[HSE06] molecule of O2 occupying an interstice in an amorphous oxide of In and Zn in the atomic ratio 1:1 (remark: a learned potential made the glass; not checked against measurements, and a related check on crystals missed): s.d. of the 0/-2 charge transition level (CTL) among sites beside voids = 0.19 eV, s.d. of the 0/-1 charge transition level (CTL) among sites beside voids = 0.30 eV